First-principles data

Within LDA, RhCo6Ni5 (No. 156) (remark: doubtful: it includes the strain energy of another functional's geometry) is found to have an enthalpy of formation of 0.1 eV/atom.